## unsupported 8-cation-layer Hf$_{0.5}$Zr$_{0.5}$O$_2$ (112) slab cleaved from the tetragonal P42/nmc phase, indexed on a 3.6 × 3.6 × 5.2 Å cell, Hf and Zr in alternate planes, with 1 × (O replaced by 2 Cl) on each face per 37 Å² cell
r²SCAN+rVV10 results
remark: not checked against measurements; it may have no barrier to the lower form; only metastable
effective coordination number in cation layer 1 (counted from the face with the higher vacuum level): 5.8
effective coordination number in cation layer 2 (counted from the face with the higher vacuum level): 6.0
effective coordination number in cation layer 3 (counted from the face with the higher vacuum level): 6.5
effective coordination number in cation layer 4 (counted from the face with the higher vacuum level): 6.4
effective coordination number in cation layer 5 (counted from the face with the higher vacuum level): 6.4
effective coordination number in cation layer 6 (counted from the face with the higher vacuum level): 6.6

## free-standing 6-cation-layer (01-11) slab of hexagonal P-3m1 La$_2$O$_3$, indexed on a 3.9 × 3.9 × 6.1 Å cell, 2×1 cell, with 2 × (O added as a peroxide) on each face per 55 Å² cell
r²SCAN+rVV10 results
remark: not checked against measurements
effective coordination number in cation layer 1 (counted from the surface, mean of both faces): 5.6
effective coordination number in cation layer 2 (counted from the surface, mean of both faces): 6.1
effective coordination number in cation layer 3 (counted from the surface, mean of both faces): 6.0